Computed values

Compound  System  Theory  Remark  Result
SiGe (F-43m) with Be on 3.12% of the Si sites (7.3×10²⁰ cm⁻³)  ordered alloy, periodic array of neutral dopants, at the undoped r2SCAN lattice, no spin-orbit coupling  TASK on r2SCAN geometries  the same calculation in HSE06 missed its lab check  calculated Δ(E_C − E_V) of the pristine host with the same density p of jellium-compensated holes 0.035 eV; optical mass m_opt with the acceptors replaced by host atoms and jellium at the same hole count 0.323 m_0; bare plasma frequency ω_p of the pristine host at equal hole density in a uniform neutralising background 2.50 eV
ZnSe (F-43m) with As on 3.12% of the Se sites (6.9×10²⁰ cm⁻³)  periodic array of neutral dopants, at the undoped r2SCAN lattice, no spin-orbit coupling  LAK on r2SCAN geometries  the same calculation in HSE06 missed its lab check  calculated Δ(E_C − E_V) of the pristine host with the same density p of jellium-compensated holes 0.013 eV; blue shift of the absorption edge of the undoped host at the same hole concentration in jellium 0.282 eV; optical mass m_opt with the acceptors replaced by host atoms and jellium at the same hole count 0.721 m_0; bare plasma frequency ω_p of the pristine host at equal hole density in a uniform neutralising background 1.15 eV
Cl-doped ZnSe (F-43m, 6.9×10²⁰ cm⁻³, 3.12% of Se sites substituted)  neutral dopants on a regular lattice, r2SCAN cell of the dopant-free crystal, SOC off  r2SCAN  the same calculation in HSE06 missed its lab check  calculated shift in band-gap energy when the undoped host is given as many electrons, balanced by a uniform positive background charge -0.016 eV
2H-WS2 (P63/mmc) with Sb on 2.08% of the S sites (7.7×10²⁰ cm⁻³)  bulk layered crystal, periodic array of neutral dopants, at the undoped r2SCAN+rVV10 lattice, no spin-orbit coupling  TASK on r2SCAN+rVV10 geometries  the same calculation in HSE06 missed its lab check  calculated Δ(E_C − E_V) of the pristine host with the same density p of jellium-compensated holes 0.005 eV; optical mass m_opt with the acceptors replaced by host atoms and jellium at the same hole count 0.761 m_0; bare plasma frequency ω_p of the pristine host at equal hole density in a uniform neutralising background 1.18 eV
GaAlAs2 (P-4m2) with Si on 12.5% of the Al sites (1.4×10²¹ cm⁻³)  ordered alloy, periodic array of neutral dopants, at the undoped r2SCAN lattice, no spin-orbit coupling  HSE06 on r2SCAN geometries  this method missed its lab check  calculated shift in band-gap energy when the undoped host is given as many electrons, balanced by a uniform positive background charge -0.018 eV
orthorhombic Pmc2₁ MgZnO2 with Al at 1.3×10²¹ cm⁻³ on 6.25% of Zn sites  ordered alloy supercell, periodic charge-neutral doping, pristine r2SCAN lattice constants, SOC not included  LAK on r2SCAN geometries  the same calculation in HSE06 missed its lab check  calculated shift in band-gap energy when the undoped host is given as many electrons, balanced by a uniform positive background charge -0.011 eV; optical band gap widening (undoped host, same electron concentration, jellium background) 1.085 eV; optical mass m_opt with the donors replaced by host atoms and jellium at the same free-electron count 0.504 m_0; unscreened ω_p of the jellium-compensated pristine host at equal electron concentration 1.90 eV
cadmium-doped GaAlAs2 (P-4m2) containing 6.8×10²⁰ cm⁻³ of substitutional Cd_Al (6.25% of that sublattice)  ordered alloy supercell, periodic charge-neutral doping, pristine r2SCAN lattice constants, SOC not included  LAK on r2SCAN geometries  the same calculation in HSE06 missed its lab check  calculated Δ(E_C − E_V) of the pristine host with the same density p of jellium-compensated holes 0.009 eV; blue shift of the absorption edge of the undoped host at the same hole concentration in jellium 0.226 eV; optical mass m_opt with the acceptors replaced by host atoms and jellium at the same hole count 0.500 m_0; bare plasma frequency ω_p of the pristine host at equal hole density in a uniform neutralising background 1.37 eV
AlAs (F-43m) with Si on 3.12% of the Al sites (6.8×10²⁰ cm⁻³)  periodic array of neutral dopants, at the undoped r2SCAN lattice, no spin-orbit coupling  HSE06 on r2SCAN geometries  this method missed its lab check  calculated shift in band-gap energy when the undoped host is given as many electrons, balanced by a uniform positive background charge -0.037 eV; optical mass m_opt with the donors replaced by host atoms and jellium at the same free-electron count 0.393 m_0; unscreened ω_p of the jellium-compensated pristine host at equal electron concentration 1.55 eV
silicon-doped c-BN (F-43m) (Si on 6.25% of B sites, 5.3×10²¹ Si atoms per cm³)  neutral dopants on a regular lattice, r2SCAN cell of the dopant-free crystal, SOC off  TASK on r2SCAN geometries  the same calculation in HSE06 missed its lab check  calculated shift in band-gap energy when the undoped host is given as many electrons, balanced by a uniform positive background charge -0.117 eV; optical mass m_opt with the donors replaced by host atoms and jellium at the same free-electron count 0.450 m_0; unscreened ω_p of the jellium-compensated pristine host at equal electron concentration 4.03 eV
heavily carbon-doped AlAs (F-43m, 1.4×10²¹ dopant atoms/cm³ on 6.25% of the arsenic sites)  neutral dopants on a regular lattice, r2SCAN cell of the dopant-free crystal, SOC off  r2SCAN  the same calculation in HSE06 missed its lab check  calculated Δ(E_C − E_V) of the pristine host with the same density p of jellium-compensated holes 0.049 eV; optical mass m_opt with the acceptors replaced by host atoms and jellium at the same hole count 0.583 m_0; bare plasma frequency ω_p of the pristine host at equal hole density in a uniform neutralising background 1.80 eV
Se-doped BP (F-43m, 6.7×10²⁰ cm⁻³, 1.56% of P sites substituted)  neutral dopants on a regular lattice, r2SCAN cell of the dopant-free crystal, SOC off  LAK on r2SCAN geometries  the same calculation in HSE06 missed its lab check  calculated shift in band-gap energy when the undoped host is given as many electrons, balanced by a uniform positive background charge -0.005 eV; optical mass m_opt with the donors replaced by host atoms and jellium at the same free-electron count 0.378 m_0; unscreened ω_p of the jellium-compensated pristine host at equal electron concentration 1.56 eV
Si-doped InN (P63mc, 2.78% of In sites substituted, 8.9×10²⁰ cm⁻³)  neutral dopants on a regular lattice, r2SCAN cell of the dopant-free crystal, SOC off  HSE06 on r2SCAN geometries  this method missed its lab check  calculated shift in band-gap energy when the undoped host is given as many electrons, balanced by a uniform positive background charge -0.088 eV; optical band gap widening (undoped host, same electron concentration, jellium background) 1.678 eV; optical mass m_opt with the donors replaced by host atoms and jellium at the same free-electron count 0.381 m_0; unscreened ω_p of the jellium-compensated pristine host at equal electron concentration 1.80 eV
rutile GeO2 (P42/mnm) with F at 3.12% of the O positions and a dopant density of 2.2 × 10²¹ /cm³  neutral dopants on a regular lattice, r2SCAN cell of the dopant-free crystal, SOC off  TASK on r2SCAN geometries  the same calculation in HSE06 missed its lab check  calculated shift in band-gap energy when the undoped host is given as many electrons, balanced by a uniform positive background charge -0.020 eV; optical band gap widening (undoped host, same electron concentration, jellium background) 1.791 eV; optical mass m_opt with the donors replaced by host atoms and jellium at the same free-electron count 0.559 m_0; unscreened ω_p of the jellium-compensated pristine host at equal electron concentration 2.35 eV
heavily germanium-doped BAs (F-43m, 2.3×10²¹ dopant atoms/cm³ on 6.25% of the boron sites)  neutral dopants on a regular lattice, r2SCAN cell of the dopant-free crystal, SOC off  LAK on r2SCAN geometries  the same calculation in HSE06 missed its lab check  calculated shift in band-gap energy when the undoped host is given as many electrons, balanced by a uniform positive background charge -0.019 eV; optical mass m_opt with the donors replaced by host atoms and jellium at the same free-electron count 0.419 m_0; unscreened ω_p of the jellium-compensated pristine host at equal electron concentration 2.74 eV
cubic SrTiO3 (Pm-3m) with Cl on 4.17% of the O sites (2.1×10²¹ cm⁻³)  periodic array of neutral dopants, at the undoped r2SCAN lattice, no spin-orbit coupling  LAK on r2SCAN geometries  the same calculation in HSE06 missed its lab check; forms that distort the whole host were lower  calculated shift in band-gap energy when the undoped host is given as many electrons, balanced by a uniform positive background charge 0.181 eV; optical mass m_opt with the donors replaced by host atoms and jellium at the same free-electron count 0.824 m_0; unscreened ω_p of the jellium-compensated pristine host at equal electron concentration 1.87 eV
CdS:Al (wurtzite, P63mc) with Al_Cd on 6.25% of the Cd sublattice, 1.2×10²¹ cm⁻³  periodically repeated neutral impurity, at the pure host's r2SCAN+rVV10 lattice constants, SOC not included  TASK on r2SCAN geometries  the same calculation in HSE06 missed its lab check  calculated shift in band-gap energy when the undoped host is given as many electrons, balanced by a uniform positive background charge -0.106 eV; optical band gap widening (undoped host, same electron concentration, jellium background) 1.230 eV; optical mass m_opt with the donors replaced by host atoms and jellium at the same free-electron count 0.521 m_0; unscreened ω_p of the jellium-compensated pristine host at equal electron concentration 1.82 eV